Simulation summary

[LAK on r²SCAN geometries] amorphous InGaZnO4 (cooled at 3 K/ps), Zn atom (bonded to 5 O; 2.26 Å from the defect) at an O vacancy holding one H (charge -1; as H on metal; the missing O was bonded to 1 In, 1 Ga and 2 Zn; nearest metals Ga at 1.2 Å, Ga at 1.7 Å, Ga at 2.8 Å, Zn at 3.0 Å and In at 3.3 Å) (remark: such values missed their lab check; a learned potential made the glass; it may ionize in a larger cell; metals trap two of the electrons, and in HSE06 such forms are almost never as stable as charge +1; the sign means little, as η is near 1): quadrupole coupling C_Q of ⁶⁷Zn = -18.7 MHz